{"formula": "barium iron hydride BaFe2H6", "sg": "P6/mmm", "xc": "the RPA on a reaction (on r2SCAN's orbitals)", "RPA H2 release energy [eV per molecule]": -0.45}
{"formula": "Sr2PtH6", "sg": "I4/mmm", "case": "reaction: release_H2", "xc": "the RPA on a reaction (on r2SCAN's orbitals)", "RPA H2 release energy [eV per molecule]": 0.15}
{"formula": "NaAlH4", "sg": "I41/a", "xc": "the RPA on a reaction (on r2SCAN's orbitals)", "RPA H2 release energy [eV per molecule]": 0.57}
{"formula": "beryllium aluminum hydride BeAlH5", "sg": "P21", "xc": "the RPA on a reaction (on r2SCAN's orbitals)", "RPA H2 release energy [eV per molecule]": 0.17}
{"formula": "Li2MgH4", "sg": "Pbam", "xc": "the RPA on a reaction (on r2SCAN's orbitals)", "RPA H2 release energy [eV per molecule]": 0.74}
{"formula": "sodium calcium iridium hydride NaCaIrH6", "sg": "F-43m", "xc": "the RPA on a reaction (on r2SCAN's orbitals)", "RPA H2 release energy [eV per molecule]": 1.36}
{"formula": "calcium ruthenium hydride Ca2RuH4", "sg": "Cmcm", "xc": "the RPA on a reaction (on r2SCAN's orbitals)", "RPA H2 release energy [eV per molecule]": 1.59}
{"formula": "magnesium beryllium hydride MgBe2H6", "sg": "C2/c", "case": "reaction: release_H2", "xc": "the RPA on a reaction (on r2SCAN's orbitals)", "RPA H2 release energy [eV per molecule]": 0.31}
{"formula": "K6MgH8", "sg": "Fm-3m", "xc": "the RPA on a reaction (on r2SCAN's orbitals)", "RPA H2 release energy [eV per molecule]": 0.89}